First-principles data

According to GGA-PBEsol, Li4Zn3Ge in P-4m2 (wavelength: 633, thickness: 10) has a yellowness b* of -10, a chroma C* of 10, a share of sunlight that a flat surface absorbs of 40 %, a transmittance of daylight through a film 10 nm thick of 39 %, a width of the hyperbolic range of photon energy of 0.00 eV and a contrast of the reflectance between polarisations at 633 nm of 7 points.

At the GGA-PBEsol level, hexagonal SrCu in P6_3/mmc (wavelength: 555, thickness: 10) shows a yellowness b* of 16, a chroma C* of 17, a share of sunlight that a flat surface absorbs of 35 %, a transmittance of daylight through a film 10 nm thick of 55 %, a width of the hyperbolic range of photon energy of 0.00 eV and a contrast of the reflectance between polarisations at 555 nm of 15 points.

According to GGA-PBEsol, ScCo2Ge2 in I4/mmm (wavelength: 633, thickness: 10) has a yellowness b* of -7, a chroma C* of 8, a share of sunlight that a flat surface absorbs of 45 %, a transmittance of daylight through a film 10 nm thick of 34 %, a width of the hyperbolic range of photon energy of 0.00 eV and a contrast of the reflectance between polarisations at 633 nm of 14 points.

According to r²SCAN, tetragonal CaAl4 in I4/mmm (wavelength: 260, thickness: 10) has a yellowness b* of -7, a chroma C* of 7, a share of sunlight that a flat surface absorbs of 38 %, a transmittance of daylight through a film 10 nm thick of 12 %, a width of the hyperbolic range of photon energy of 0.16 eV and a contrast of the reflectance between polarisations at 260 nm of 5 points.

According to GGA-PBEsol, hexagonal ScAuGe in P6_3mc (wavelength: 633, thickness: 10) has a yellowness b* of 0.00, a chroma C* of 2, a share of sunlight that a flat surface absorbs of 47 %, a transmittance of daylight through a film 10 nm thick of 15 %, a width of the hyperbolic range of photon energy of 0.00 eV and a contrast of the reflectance between polarisations at 633 nm of 11 points.

At the r²SCAN level, CsOs3O9 in P6/mmm (wavelength: 633, thickness: 10) shows a yellowness b* of 44, a chroma C* of 63, a share of sunlight that a flat surface absorbs of 31 %, a transmittance of daylight through a film 10 nm thick of 94 %, a width of the hyperbolic range of photon energy of 0.00 eV and a contrast of the reflectance between polarisations at 633 nm of 0 points.

At the r²SCAN level, tetragonal KIr2Ge2 in I4/mmm (wavelength: 633, thickness: 10) shows a yellowness b* of -1, a chroma C* of 1, a share of sunlight that a flat surface absorbs of 54 %, a transmittance of daylight through a film 10 nm thick of 34 %, a width of the hyperbolic range of photon energy of 0.00 eV and a contrast of the reflectance between polarisations at 633 nm of 7 points.

According to r²SCAN, tetragonal Mg2PdIn2 in P4/mmm (wavelength: 633, thickness: 10) has a yellowness b* of 7, a chroma C* of 7, a share of sunlight that a flat surface absorbs of 16 %, a transmittance of daylight through a film 10 nm thick of 22 %, a width of the hyperbolic range of photon energy of 0.00 eV and a contrast of the reflectance between polarisations at 633 nm of 2 points.

According to r²SCAN, tetragonal NaGa4 in I4/mmm (wavelength: 221, thickness: 10) has a yellowness b* of -2, a chroma C* of 2, a share of sunlight that a flat surface absorbs of 38 %, a transmittance of daylight through a film 10 nm thick of 19 %, a width of the hyperbolic range of photon energy of 0.06 eV and a contrast of the reflectance between polarisations at 221 nm of 5 points.

According to GGA-PBEsol, K3RhAs in P4/nmm (wavelength: 633, thickness: 10) has a yellowness b* of 4, a chroma C* of 6, a share of sunlight that a flat surface absorbs of 48 %, a transmittance of daylight through a film 10 nm thick of 65 %, a width of the hyperbolic range of photon energy of 0.00 eV and a contrast of the reflectance between polarisations at 633 nm of 14 points.

At the r²SCAN level, Os2BeSi in Fm-3m (wavelength: 400, thickness: 10) shows a yellowness b* of 63, a chroma C* of 64, a share of sunlight that a flat surface absorbs of 21 %, a share of daylight that a film 10 nm thick passes of 63 % and a width of the hyperbolic range of photon energy of 0.00 eV.

At the GGA-PBEsol level, BaIn3Al in I4mm (wavelength: 250, thickness: 10) shows a yellowness b* of -4, a chroma C* of 4, a share of sunlight that a flat surface absorbs of 35 %, a transmittance of daylight through a film 10 nm thick of 15 %, a width of the hyperbolic range of photon energy of 0.00 eV and a contrast of the reflectance between polarisations at 250 nm of 1 points.

At the r²SCAN level, tetragonal Ca2Mo3N7 in P-42_1m (wavelength: 555, thickness: 200) shows a yellowness b* of -6, a chroma C* of 6, a share of sunlight that a flat surface absorbs of 75 %, a transmittance of daylight through a film 200 nm thick of 12 %, a width of the hyperbolic range of photon energy of 0.28 eV and a contrast of the reflectance between polarisations at 555 nm of 1 points.

According to GGA-PBEsol, orthorhombic Zn3F7 in Cmmm (wavelength: 633, thickness: 10) has a yellowness b* of 58, a chroma C* of 61, a share of sunlight that a flat surface absorbs of 61 %, a transmittance of daylight through a film 10 nm thick of 97 %, a width of the hyperbolic range of photon energy of 1.39 eV and a contrast of the reflectance between polarisations at 633 nm of 64 points.

At the GGA-PBEsol level, Sr2Zn3 in Cmcm (wavelength: 555, thickness: 10) shows a yellowness b* of 10, a chroma C* of 10, a share of sunlight that a flat surface absorbs of 29 %, a transmittance of daylight through a film 10 nm thick of 48 %, a width of the hyperbolic range of photon energy of 0.00 eV and a contrast of the reflectance between polarisations at 555 nm of 34 points.

At the GGA-PBEsol level, orthorhombic NaSrPt in Pnma (wavelength: 633, thickness: 10) shows a yellowness b* of 4, a chroma C* of 8, a share of sunlight that a flat surface absorbs of 52 %, a transmittance of daylight through a film 10 nm thick of 35 %, a width of the hyperbolic range of photon energy of 0.00 eV and a contrast of the reflectance between polarisations at 633 nm of 3 points.